We ran r2SCAN+U on the K–U antisite pair in cubic perovskite KUO<sub>3</sub> (charge: 0) and found that its energy to exchange two nearby atoms is 4.02 eV.

We ran r2SCAN with HSE06 band edges on Ge<sub>In</sub> in tetragonal intermetallic RuIn<sub>3</sub> (space group P4<sub>2</sub>/mnm) (site 4c at 0 0.5 0) and found that its transition level above valence band (+1/0) is 0.56 eV and its transition level below conduction band (+1/0) is 0.01 eV.